DFT results

When Hf5CN4 (R-3m) is calculated with SevenNet-l3i5 (machine-learned potential), the elastic stiffness constant C44 is 143.1 GPa, the polycrystalline Poisson's ratio ν (Hill average) is 0.288, the speed of sound (longitudinal, polycrystalline) is 5.621 km s⁻¹, the transverse elastic wave velocity in the polycrystal is 3.067 km s⁻¹ and the Debye temperature ΘD from the average sound velocity is 446.6 K.

When lutetium gadolinium telluride (LuGdTe2) (R-3m) is calculated with PET-OMat-S (machine-learned potential), the elastic stiffness constant C44 is 46.77 GPa, the polycrystalline Poisson's ratio ν (Hill average) is 0.344, the speed of sound (longitudinal, polycrystalline) is 3.197 km s⁻¹, the transverse elastic wave velocity in the polycrystal is 1.561 km s⁻¹ and the Debye temperature ΘD from the average sound velocity is 169.7 K.